DFT results

At the a mean-field microkinetic model on RPBE//rev-vdW-DF2 (worse than guessing on published processes) level, the Ru(acac)2(CO)2/O2 thermal ALD process for Ru on Ru(0001) (doses: 10 Pa for 2 s then 100 Pa for 10 s, with 5 s purges, acac: acetylacetonate) (remark: this model missed its lab check; the model has no sink for the precursor's carbon, so any that stays limits growth; etching; that may be false, as this functional puts deposition too far uphill; etching may be this functional's error) shows a net Ru GPC at 400 °C of -1.2 atoms/nm². According to a mean-field microkinetic model on RPBE//rev-vdW-DF2 (worse than guessing on published processes), thermal ALD of RuSi on Ru/Si-terminated CsCl-type RuSi(110) from Ru(C6H6)(chd), then SiH3CH3 (doses: 10 Pa for 2 s then 100 Pa for 10 s, with 5 s purges, chd: 1,3-cyclohexadiene) (remark: this model missed its lab check; growth from the precursor alone may be false; the model has no sink for the precursor's carbon, so any that stays limits growth; no growth of RuSi, with solid C favoured; that may be false, as this functional puts deposition too far uphill; not yet steady) has a net Ru GPC at 200 °C of 0.00 atoms/nm² and a net Si GPC at 200 °C of 0.00 atoms/nm².